tetragonal Ag2 Al4 Ni1 (space group I4mm, tetragonal) was studied in DFT (PBEsol) (remark: doubtful: the cell is unstable against strain in DFT), where its C11 equals 157.4 GPa, its C12 equals 88.10 GPa, its C13 equals 91.53 GPa, its C33 equals 137.8 GPa and its C44 equals -81.69 GPa. tetragonal Ba2 Bi2 Sn1 (space group P4/mbm, tetragonal) was studied in DFT (PBEsol) (remark: doubtful: the cell is unstable against strain in DFT), where its C11 equals 19.03 GPa, its C12 equals 61.26 GPa, its C13 equals 24.27 GPa, its C33 equals 63.00 GPa and its C44 equals 20.43 GPa. Within PET-OMat-S (machine-learned potential), CaPd4In2 (space group I4/mcm) is found to have a C11 of 111.4 GPa, a C12 of 77.72 GPa, a C13 of 83.52 GPa, a C33 of 137.0 GPa and a C44 of 33.12 GPa. Within DFT (PBEsol), hexagonal Ga1 O3 V1 (space group P63/mmc, hexagonal) (remark: doubtful: the cell is unstable against strain in DFT) is found to have a C11 of 227.9 GPa, a C12 of 305.7 GPa, a C13 of 138.9 GPa, a C33 of 293.8 GPa and a C44 of 91.08 GPa. cubic Al1 Mn1 Pt1 Rh1 (space group F-43m, cubic) was studied in DFT (PBEsol) (remark: doubtful: the cell is unstable against strain in DFT), where its C11 equals 172.4 GPa, its C12 equals 226.8 GPa and its C44 equals 118.7 GPa. Within SevenNet-l3i5 (machine-learned potential), tetragonal Ba1 Mn1 P1 (space group P4/nmm, tetragonal) (remark: doubtful: it relaxed to a cell whose proportions differ from the given one's by over 8%) is found to have a C11 of 78.64 GPa, a C12 of 6.71 GPa, a C13 of 0.65 GPa, a C33 of 2.52 GPa and a C44 of -0.10 GPa. Within PET-OMAD-S (machine-learned potential), tetragonal K1 Na2 Se4 V1 (space group I-42m, tetragonal) (remark: doubtful: the cell is unstable against strain in DFT) is found to have a C11 of 41.71 GPa, a C12 of 16.57 GPa, a C13 of 13.62 GPa, a C33 of 22.69 GPa and a C44 of 4.06 GPa. hexagonal Bi2 Pd1 Sn3 Sr3 (space group P-62m, hexagonal) was studied in MACE-MPA-0 (machine-learned potential), where its C11 equals 48.08 GPa, its C12 equals 49.87 GPa, its C13 equals 21.44 GPa, its C33 equals 64.60 GPa and its C44 equals 14.14 GPa. Within DFT (PBEsol), rhombohedral Au4 Ga2 In1 (space group R-3m, rhombohedral) (remark: doubtful: the cell is unstable against strain in DFT) is found to have a C11 of 91.81 GPa, a C12 of 111.5 GPa, a C13 of 87.23 GPa, a C33 of 117.8 GPa and a C44 of 16.94 GPa. Within MACE-MPA-0 (machine-learned potential), hexagonal Cu1 In6 Sb2 (space group P-62m, hexagonal) is found to have a C11 of 48.31 GPa, a C12 of 52.45 GPa, a C13 of 34.68 GPa, a C33 of 43.31 GPa and a C44 of 8.94 GPa. Within SevenNet-0 (machine-learned potential), cubic Cu2 Ga1 Zr1 (space group Fm-3m, cubic) is found to have a C11 of 118.8 GPa, a C12 of 135.5 GPa and a C44 of 0.46 GPa. Within PET-MAD-S 1.6 (machine-learned potential), CaCu4Zn4 (space group I4/m) (remark: doubtful: the cell is unstable against strain in DFT) is found to have a C11 of 86.12 GPa, a C12 of 95.39 GPa, a C13 of 35.52 GPa, a C33 of 178.6 GPa and a C44 of 15.09 GPa. Within DFT (PBEsol), trigonal F6 Li1 Na1 Te1 (space group P312, trigonal) (remark: doubtful: the cell is unstable against strain in DFT) is found to have a C11 of 57.12 GPa, a C12 of 32.60 GPa, a C13 of 19.23 GPa, a C33 of 44.76 GPa and a C44 of 6.58 GPa. Within rigid-ion Morse (force field), tetragonal Ba1 Mg1 O2 (space group P4/nmm, tetragonal) (remark: doubtful: the cell is unstable against strain in DFT) is found to have a C11 of 119.2 GPa, a C12 of 133.8 GPa, a C13 of 30.07 GPa, a C33 of 163.3 GPa and a C44 of 25.26 GPa. Hf2RhZn (space group P4/mmm) was studied in SevenNet-0 (machine-learned potential), where its C11 equals 119.1 GPa, its C12 equals 132.6 GPa, its C13 equals 119.8 GPa, its C33 equals 132.8 GPa and its C44 equals 18.68 GPa. Within MACE-MPA-0 (machine-learned potential), tetragonal Ba3 O2 (space group I41md, tetragonal) is found to have a C11 of 30.16 GPa, a C12 of 5.01 GPa, a C13 of 10.17 GPa, a C33 of 30.67 GPa and a C44 of 3.68 GPa.